First-principles data

Crystal & Space group & Theory & Remark & Result \\
\hline
bilayer with PtS2 on top of MoTeS & - & HSE06 with r2SCAN's spin-orbit shift & - & calculated lower sheet's gap 1.49 eV; calculated upper sheet's gap 2.62 eV \\
P63/mmc RhTe(10-10) on Fd-3m ZnGa2O4(100), fit 2 & - & r2SCAN+rVV10 with HSE06 band edges & this method failed a lab check: a barrier's change between two metals on one substrate & electron barrier 0.668 eV; hole barrier 3.75 eV \\
cubic ZnGa2O4(100)/cubic perovskite KTaO3(100) interface & - & r2SCAN+rVV10 & - & work of separation 2.24 J/m²; shortest distance across 1.90 Å; interface dipole 3.25 eV \\
cubic TmMg(100)/half-Heusler NbFeSb(100) interface & - & r2SCAN+rVV10 & - & shortest distance across 2.35 Å; interface dipole -0.525 eV \\
C2221 Y3TaO7(110) on Fm-3m CeO2(111) & - & r2SCAN+rVV10 with HSE06 band edges & - & valence offset (film less substrate) -0.196 eV; conduction offset (film less substrate) 1.39 eV \\
L12 VRh3(110)/monoclinic La2Si2O7(011) interface & - & r2SCAN+rVV10 & this method failed a lab check: work of separation & work of separation 1.55 J/m² \\
tetragonal InGaSb2(100) [zincblende (110)]/rhombohedral CuAlO2(01-12) interface & - & r2SCAN+rVV10 & - & work of separation 0.404 J/m²; shortest distance across 2.41 Å; interface dipole 0.107 eV \\
interface of InGaAs (In fraction 0.8125) with In0.6875Al0.25Ga0.0625As0.9375Sb0.0625 grown on InP(001) & - & HSE06 + spin-orbit coupling & - & electron barrier from the first layer into the second 0.280 eV; hole barrier from the first layer into the second 0.0527 eV; calculated first layer's gap 0.421 eV; calculated second layer's gap 0.754 eV \\
bilayer with SnS2 on top of PbI2 & - & r2SCAN+rVV10 with HSE06 band edges & this method failed a lab check: barrier for holes & hole barrier from the lower sheet into the upper 0.582 eV \\
P63/mmc WB2(0001) on Pa-3 RuTe2(111) & - & r2SCAN+rVV10 with HSE06 band edges & this method failed a lab check: a barrier's change between two metals on one substrate & electron barrier -0.402 eV; hole barrier 1.10 eV \\
α-Ti3SiC2(0001)/tetragonal TiSb2(112) interface, fit 2 & - & r2SCAN+rVV10 & - & work of separation 3.16 J/m²; shortest distance across 2.70 Å; contact potential 0.302 eV \\
tetragonal RbAlF4(001)/hexagonal CdSe(11-20) interface & - & r2SCAN+rVV10 with HSE06 band edges & - & valence offset (film less substrate) -1.80 eV; conduction offset (film less substrate) 6.40 eV \\
body-centered cubic Ta(110)/cubic ZrO2(110) interface, fit 3 & - & r2SCAN+rVV10 with HSE06 band edges & this method failed a lab check: a barrier's change between two metals on one substrate & electron barrier 0.941 eV; hole barrier 4.05 eV \\
Au(001) on YTaO4(−111) (M′-fergusonite structure) & - & r2SCAN+rVV10 & - & spacing 2.09 Å \\
P-6m2 MoP(10-10) on P63mc GaN(10-10) & - & r2SCAN+rVV10 & this method failed a lab check: work of separation & work of separation 1.74 J/m² \\
tetragonal VNi3(001)/tetragonal AlInAs2(100) [zincblende (110)] interface & - & r2SCAN+rVV10 & this method failed a lab check: work of separation & work of separation 2.86 J/m² \\
CaBiO2I & No. 107 & DD-r2SCANH with spin-orbit coupling & - & excess of the least direct gap over the band gap by DD-r2SCANH 0.18 eV \\
Fm-3m HfN(100) on I-4 BAsO4(100) & - & r2SCAN+rVV10 with HSE06 band edges & this method failed a lab check: a barrier's change between two metals on one substrate & electron barrier 2.17 eV; hole barrier 4.57 eV \\
hexagonal WSe2(0001)/hexagonal MoSe2(0001) interface, fit 2 & - & r2SCAN+rVV10 & - & work of separation 0.319 J/m²; shortest distance across 3.51 Å; interface dipole -0.0289 eV \\
hexagonal WC(10-10)/cubic antiperovskite Ca3PN(110) interface & - & r2SCAN+rVV10 with HSE06 band edges & this method failed a lab check: a barrier's change between two metals on one substrate & electron barrier 1.70 eV; hole barrier -0.0770 eV \\
3C-Ag(100)/cubic Cu3TaS4(100) interface, fit 4 & - & r2SCAN+rVV10 & - & shortest distance across 2.57 Å; interface dipole -0.335 eV \\
face-centered cubic Rh(110)/triclinic Mg2V2O7(001) interface & - & r2SCAN+rVV10 & this method failed a lab check: work of separation & work of separation 1.20 J/m² \\
cubic Na2Se(111)/hexagonal Li3P(0001) interface & - & r2SCAN+rVV10 & - & work of separation 0.481 J/m²; shortest distance across 2.50 Å; interface dipole -0.199 eV \\
Im-3m Ta(110) on Cmcm BaPdS2(110) & - & r2SCAN+rVV10 & - & shortest distance across 2.39 Å; interface dipole 2.13 eV \\
orthorhombic PdSe2(001)/hexagonal WSe2(0001) interface & - & r2SCAN+rVV10 & - & work of separation 0.347 J/m²; shortest distance across 3.38 Å; interface dipole 0.0548 eV \\
body-centered cubic Ta(110)/rhombohedral RbDyO2(10-14) interface, fit 3 & - & r2SCAN+rVV10 & - & shortest distance across 1.99 Å; interface dipole 4.29 eV \\
P63/mmc Zn(10-10) on Pnma CuSbS2(001) & - & r2SCAN+rVV10 & - & shortest distance across 2.36 Å; interface dipole 0.219 eV \\
arsenene on Bi2Te2Se & - & r2SCAN+rVV10 with HSE06 band edges & - & electron barrier from the lower sheet into the upper 1.39 eV \\
P42/mnm RuO2(100) on F-43m GaP(110) & - & r2SCAN+rVV10 & - & shortest distance across 1.63 Å; interface dipole 0.741 eV \\
Ag(001) coating on Li2O(110) & - & r2SCAN+rVV10 with HSE06 band edges & - & electron barrier 3.82 eV \\
In0.375Al0.5Ga0.125As0.5625P0.4375/Al0.25Ga0.75As0.375P0.625 on GaAs(001) & - & HSE06 + spin-orbit coupling & - & electron barrier from the first layer into the second -0.0800 eV; hole barrier from the first layer into the second -0.0878 eV; calculated first layer's gap 1.94 eV; calculated second layer's gap 1.78 eV \\
orthorhombic Zn2SnO4(101) [spinel (111)]/ilmenite-type CaSnO3(01-12) interface & - & r2SCAN+rVV10 with HSE06 band edges & - & valence offset (film less substrate) 0.685 eV; conduction offset (film less substrate) -1.30 eV \\